Calculated properties

Calculations on Zr5Sn3O (space group P63/mcm) with DFT-r2SCAN yield a DOS within ~0.4 eV of EF of 0.481 states/eV per atom.
Calculations on W₃TiS₄Se₄ (space group P6̄m2, #187) with PBE+D3(BJ) yield a DOS within ~0.4 eV of EF of 0.239 states/eV per atom.
Calculations on KAg₄In₆ intermetallic (space group P6̄m2, #187) with LAK yield a DOS within ~0.4 eV of EF of 0.309 states/eV per atom.
With r2SCAN+rVV10, we obtain for Zr8N5 (space group P-4m2) a DOS within ~0.4 eV of EF of 0.469 states/eV per atom.
Calculations on Zr₄Al₂CN (space group P3̄m1, #164) with DFT-PBE yield a DOS within ~0.4 eV of EF of 0.373 states/eV per atom.
With DFT-r2SCAN, we obtain for the magnesium aluminum boride MgAl₃B₈ (space group Fmmm, #69) a DOS within ~0.4 eV of EF of 0.095 states/eV per atom and an E − E(Pmmm ordering) of 3.933 meV/atom.
With DFT (LDA), we obtain for NbTiSi4 (space group C2/m) (-0.75% biaxial strain in the (001) plane) a DOS within ~0.4 eV of EF of 0.383 states/eV per atom, an energy difference ΔE with respect to the unstrained lattice of 1.483 meV/atom and a ⟨σ∥⟩ (tension positive) of -2.079 GPa.
With GFN1-xTB (tight binding), we obtain for the tantalum tungsten sulfide TaW₃S₈ (space group Cm, #8) (+2% biaxial strain parallel to (100)) a DOS within ~0.4 eV of EF of 0.346 states/eV per atom, an energy difference ΔE with respect to the unstrained lattice of 8.997 meV/atom and a ⟨σ∥⟩ (tension positive) of 4.135 GPa.